Relaxed structures from a DFT study of a vacancy of Cd next to a vacancy of Te in CdTe (F-43m)

They can include metastable forms, forms that only their symmetry keeps from distorting, and reference structures, such as a clean host or a free molecule. Many lattices were held, and may come from another functional. Learned potentials proposed many of the starting structures, and made any amorphous part.

A supercell with the defect (107 Cd and 107 Te atoms, charge +2), relaxed in r2SCAN:
214
Lattice="0 0 19.6721 0 19.6724 0 -19.6724 0 0" pbc="T T T"
Cd -19.641 0.028 0.015
Cd -6.56 0.013 -0.001
Cd -9.865 9.806 0.015
Cd -6.624 13.098 0.017
Cd -9.849 16.397 -0.001
Cd -3.262 16.459 0.017
Cd -19.478 6.618 0.059
Cd -16.456 9.641 0.059
Te -11.49 1.653 1.648
Te -4.916 1.652 1.641
Te -14.775 4.938 1.647
Te -1.537 4.872 1.565
Te -14.71 11.373 1.566
Te -11.488 14.752 1.641
Te -4.949 14.785 1.601
Te -8.216 18.052 1.632
Te -18.024 1.666 1.655
Te -8.206 4.904 1.656
Te -11.503 8.188 1.654
Te -4.965 8.233 1.662
Te -8.228 11.471 1.654
Te -18.069 14.802 1.663
Te -14.741 18.042 1.656
Te -1.635 18.063 1.654
Te -18.209 8.371 1.776
Cd -3.562 6.164 2.885
Cd -16 13.399 2.885
Cd -16.484 6.647 3.147
Cd -16.38 0.027 3.276
Cd -9.854 0.018 3.28
Cd -3.305 0.015 3.295
Cd -13.137 3.3 3.28
Cd -6.58 3.254 3.294
Cd -9.864 6.544 3.275
Cd -6.625 9.898 3.344
Cd -9.852 13.141 3.295
Cd -13.089 16.416 3.294
Cd -6.602 16.438 3.284
Cd -0.063 16.46 3.344
Cd -19.636 3.284 3.352
Cd -13.12 9.8 3.351
Cd -3.678 13.515 3.696
Te -8.203 1.632 4.934
Te -1.632 1.628 4.92
Te -14.764 1.658 4.927
Te -11.495 4.927 4.926
Te -4.918 4.911 4.947
Te -18.031 4.997 4.919
Te -14.834 8.195 4.918
Te -8.214 8.191 4.917
Te -11.465 11.469 4.92
Te -8.177 14.743 4.926
Te -14.746 14.755 4.947
Te -18.028 18.05 4.917
Te -11.468 18.039 4.934
Te -4.907 18.013 4.926
Te -1.01 8.858 4.964
Te -18.699 10.844 4.962
Te -4.885 11.405 5.009
Te -1.569 14.72 5.009
Cd -16.414 3.321 6.54
Cd -13.158 6.577 6.54
Cd -19.661 0.014 6.578
Cd -13.132 0.008 6.558
Cd -6.545 -0.002 6.564
Cd -9.845 3.295 6.558
Cd -3.221 3.276 6.577
Cd -6.557 6.606 6.57
Cd -19.571 6.719 6.587
Cd -16.557 9.736 6.585
Cd -9.85 9.825 6.577
Cd -13.112 13.057 6.577
Cd -6.576 13.096 6.603
Cd -16.443 16.392 6.57
Cd -9.835 16.381 6.564
Cd -3.26 16.412 6.604
Cd -3.056 9.885 6.679
Cd -0.05 12.89 6.677
Te -1.602 5.01 8.122
Te -4.838 8.223 8.141
Te -14.847 11.438 8.121
Te -18.06 14.673 8.141
Te -11.471 1.635 8.186
Te -18.024 1.66 8.188
Te -4.904 1.656 8.183
Te -14.74 4.904 8.199
Te -8.18 4.933 8.178
Te -11.497 8.188 8.188
Te -8.208 11.459 8.212
Te -11.493 14.741 8.183
Te -4.935 14.771 8.205
Te -14.77 18.016 8.179
Te -8.204 18.04 8.188
Te -1.623 18.044 8.212
Te -17.989 8.154 8.412
Te -1.694 11.53 8.478
Cd -16.393 0.003 9.823
Cd -9.841 0.004 9.833
Cd -3.283 0.014 9.839
Cd -13.102 3.266 9.833
Cd -6.558 3.284 9.827
Cd -0.001 3.33 9.785
Cd -9.84 6.556 9.822
Cd -3.267 6.55 9.827
Cd -13.167 9.837 9.784
Cd -6.52 9.824 9.804
Cd -16.387 13.102 9.827
Cd -9.851 13.119 9.839
Cd -19.66 16.356 9.804
Cd -13.121 16.394 9.827
Cd -6.581 16.417 9.841
Cd -16.309 6.474 9.943
Cd -19.66 9.823 9.969
Cd -3.384 13.219 9.984
Te -1.624 1.666 11.432
Te -8.176 8.194 11.442
Te -11.503 11.461 11.432
Te -18.031 18.012 11.442
Te -14.746 1.624 11.466
Te -8.193 1.642 11.462
Te -18.033 4.877 11.508
Te -11.46 4.909 11.466
Te -4.912 4.922 11.459
Te -14.713 8.197 11.508
Te -1.659 8.16 11.526
Te -17.997 11.495 11.526
Te -4.967 11.466 11.52
Te -14.759 14.748 11.459
Te -8.213 14.763 11.47
Te -1.63 14.802 11.52
Te -11.479 18.029 11.463
Te -4.927 18.048 11.47
Cd -19.659 0.014 13.06
Cd -6.567 0.01 13.114
Cd -16.378 3.241 13.126
Cd -9.831 3.272 13.11
Cd -3.282 3.261 13.086
Cd -19.657 6.533 13.133
Cd -13.077 6.542 13.126
Cd -6.561 6.553 13.1
Cd -16.369 9.821 13.133
Cd -9.851 9.823 13.06
Cd -3.312 9.812 13.117
Cd -19.648 13.147 13.117
Cd -13.098 13.118 13.086
Cd -6.601 13.128 13.128
Cd -16.389 16.397 13.1
Cd -9.847 16.403 13.114
Cd -3.292 16.436 13.128
Cd -13.108 19.667 13.11
Te -11.47 1.633 14.749
Te -4.921 1.647 14.75
Te -14.736 4.9 14.741
Te -8.188 4.915 14.748
Te -1.632 4.874 14.741
Te -14.71 11.468 14.741
Te -8.241 11.475 14.734
Te -1.644 11.48 14.711
Te -11.484 14.757 14.75
Te -4.933 14.769 14.748
Te -14.751 18.024 14.748
Te -1.639 18.076 14.734
Te -18.031 1.612 14.751
Te -18.015 8.179 14.759
Te -11.449 8.195 14.752
Te -4.931 8.181 14.776
Te -18.018 14.767 14.776
Te -8.197 18.033 14.753
Cd -6.611 9.838 16.348
Cd -0.014 9.85 16.317
Cd -3.273 13.109 16.317
Cd -0.002 16.446 16.348
Cd -9.837 0 16.389
Cd -3.29 0.011 16.383
Cd -19.657 3.26 16.389
Cd -13.106 3.269 16.392
Cd -6.557 3.284 16.393
Cd -16.365 6.529 16.386
Cd -9.831 6.542 16.386
Cd -3.272 6.499 16.35
Cd -13.097 9.821 16.389
Cd -16.335 13.109 16.35
Cd -9.847 13.126 16.383
Cd -13.12 16.393 16.394
Cd -6.568 16.404 16.396
Cd -16.378 19.667 16.386
Te -14.749 1.631 18.032
Te -8.194 1.64 18.03
Te -1.625 1.615 18.024
Te -18.018 4.903 18.019
Te -11.468 4.913 18.032
Te -1.553 8.116 17.976
Te -14.74 8.182 18.02
Te -8.205 8.203 18.035
Te -17.952 11.389 17.976
Te -11.452 11.461 18.024
Te -4.951 11.518 17.996
Te -8.201 14.755 18.034
Te -1.682 14.787 17.996
Te -18.039 18.04 18.035
Te -11.477 18.03 18.03
Te -4.919 18.037 18.034
Te -4.913 4.921 18.052
Te -14.758 14.749 18.052
Cd -3.622 9.421 19.211
Cd -19.256 13.459 19.211
Cd -3.262 3.244 19.639
Cd -13.08 13.098 19.64
Cd -13.102 0.007 19.667
Cd -16.369 3.285 19.667
Cd -9.844 3.266 19.667
Cd -13.122 6.533 19.667
Cd -6.614 6.529 19.659
Cd -16.365 16.45 19.659
